crystal & symmetry & method & result \\
\hline
Ba$_2$CdO$_3$ & C2/c, #15 & GGA-PBEsol & density 6.414 g/cm3; ⟨d$_{NN}$⟩ 2.297 Å; cell length a 6.109 Å; unit-cell parameter b 11.67 Å; unit-cell edge length c 12.68 Å; lattice angle β of the conventional cell 94.23 degrees \\
Li$_2$SbNbO$_6$ & P4/m, #83 & GGA-PBEsol & density 4.805 g/cm3; ⟨d$_{NN}$⟩ 2.045 Å; cell length a 5.355 Å; unit-cell edge length c 3.910 Å; mean distance between the antimony site and the 6 closest atoms 1.967 Å \\
Na$_2$KIrF$_6$ & Fm$\bar{3}$m, #225 & GGA-PBEsol & density 3.807 g/cm3; ⟨d$_{NN}$⟩ 2.264 Å; cell length a 8.805 Å; mean distance between the iridium site and the 6 closest atoms 1.999 Å \\
Pb3MgO4 & P4/mmm & GGA-PBEsol & density 8.773 g/cm3; ⟨d$_{NN}$⟩ 2.233 Å; cell length a 3.470 Å; mean distance between the lead site and the 6 closest atoms 2.655 Å \\